Simulation summary

We ran r²SCAN+rVV10//rev-vdW-DF2 on the fragmentation of surface-bound Rh(CH$_2$CHCH$_2$)(CO)$_2$ into surface-bound Rh(CO)$_2$ and CH$_2$CHCH$_2$ on the (211) face of rhodium initially covered by 1.9 CH$_2$CHCH$_2$/nm² (simulation cell of 1.07 nm² in the surface plane) (remark: the same calculation in rev-vdW-DF2 missed its lab check on clean surfaces' barriers; the layer rearranges into a higher form than its reference, and a lower one may exist; the clean surface was searched harder than the layer; the slab's lower magnetic state isn't used; the clean surface's value is doubtful) and found that its ΔE$_{TS}$ relative to the clean surface (gas-phase reference for both) is 0.79 eV. We ran rev-vdW-DF2 on the surface reaction SiH$_4$* → SiH$_3$* + H* over CoSi(100) (Co/Si termination) at an iPr-amd coverage of 1.3 per nm² (1.56 nm² cell, iPr-amd: N,N'-diisopropylacetamidinate) (remark: this method missed its lab check on clean surfaces' barriers; the saddle has no imaginary mode on a rigid slab; the saddle is mainly another motion than the bond's breaking; the clean surface's value is doubtful; the clean surface's cell may differ in width) and found that its ΔE$_{TS}$ relative to the clean surface (gas-phase reference for both) is -0.11 eV. When the dissociation of adsorbed HCOOH into adsorbed COOH and H on (CH$_3$)$_3$CN-precovered Mo(110) (2.9 (CH$_3$)$_3$CN per nm²) (simulation cell of 1.75 nm² in the surface plane) is calculated with RPBE//rev-vdW-DF2 (remark: the clean surface's cell may differ in width), the ΔE$_{TS}$ relative to the clean surface (gas-phase reference for both) is 0.51 eV. We ran optB88-vdW//rev-vdW-DF2 on the reaction Ru(acac)2(CO)2* → Ru(CH3C(O)CHC(CH2)O)(acac)(CO)2* + H* on Ru(10-15) precovered with 5.9 NH per nm² (1.69 nm² cell, acac: acetylacetonate) (remark: the same calculation in rev-vdW-DF2 missed its lab check on clean surfaces' barriers; the search may have missed a lower arrangement of the layer; it binds differently on the clean surface) and found that its ΔE$_{TS}$ relative to the clean surface (gas-phase reference for both) is 1.47 eV. When the step Ir(acac)(CO)$_2$* → Ir(CH$_3$C(O)CC(CH$_3$)O)(CO)$_2$* + H* on the (111) surface of iridium precovered with 5.6 NH species per square nanometre (1.61 nm² cell, acac: acetylacetonate) is calculated with RPBE//rev-vdW-DF2 (remark: the layer has a lower arrangement that the search missed; the barrier may be far too high, as the path may not begin at the reactant's lowest pose; the layer rearranges into a higher form than its reference, and a lower one may exist; the search may have missed a lower arrangement of the layer; it binds differently on the clean surface), the ΔE$_{TS}$ relative to the clean surface (gas-phase reference for both) is 1.21 eV. When the reaction Si2H6* → 2 SiH3* on Ni/Si-terminated NiSi(111) precovered with 1.9 (Cp) per nm² (simulation cell of 1.54 nm² in the surface plane) is calculated with RPBE//rev-vdW-DF2 (remark: only an estimate, as no saddle converged; it binds differently on the clean surface; the clean surface's cell may differ in width), the ΔE$_{TS}$ relative to the clean surface (gas-phase reference for both) is -0.12 eV. We ran rev-vdW-DF2 on the reaction SiH$_3$CH$_3$* → SiH$_2$CH$_3$* + H* on Si-terminated MnP-type RhSi(011) (axes b < a < c) precovered with 20.2 Rh per nm² (simulation cell of 1.58 nm² in the surface plane) (remark: this method missed its lab check on clean surfaces' barriers; the saddle has no imaginary mode on a rigid slab; the saddle is mainly another motion than the bond's breaking; further bonds break past the saddle; it binds differently on the clean surface) and found that its ΔE$_{TS}$ relative to the clean surface (gas-phase reference for both) is -0.76 eV.